* Ca3PdZn2 (Pnma, orthorhombic): r2SCAN elastic shear modulus 16 GPa, Young's modulus (Y) 41 GPa
* Sr3Cr2O7 (I4/mmm, tetragonal): r2SCAN+U elastic shear modulus 89 GPa, Young's modulus (Y) 223 GPa
* NiGaW2O8 (Pc, monoclinic): r2SCAN+U elastic shear modulus 87 GPa, Young's modulus (Y) 228 GPa
* CoSb2-type RhP2: r2SCAN elastic shear modulus 119 GPa, Young's modulus (Y) 293 GPa
* Co7Pt3 (C2/m, monoclinic): r2SCAN elastic shear modulus 95 GPa, Young's modulus (Y) 247 GPa
* Tl3TaS4 (I-43m, cubic): r2SCAN elastic shear modulus 6 GPa, Young's modulus (Y) 17 GPa
* Hf3NbC4 (Pm-3m, cubic): r2SCAN elastic shear modulus 207 GPa, Young's modulus (Y) 492 GPa
* Bi8Se9 (R-3m, rhombohedral): r2SCAN+rVV10 elastic shear modulus 20 GPa, Young's modulus (Y) 50 GPa
* Ba2SiSe4 (P2_1/m, monoclinic): r2SCAN elastic shear modulus 15 GPa, Young's modulus (Y) 38 GPa
* RbLiMoO4 (Cc, monoclinic): r2SCAN elastic shear modulus 14 GPa, Young's modulus (Y) 35 GPa
* HfCuGa (P6_3/mmc, hexagonal): r2SCAN elastic shear modulus 81 GPa, Young's modulus (Y) 203 GPa
* MgFeGaO4 (P4_122, tetragonal): r2SCAN+U elastic shear modulus 95 GPa, Young's modulus (Y) 245 GPa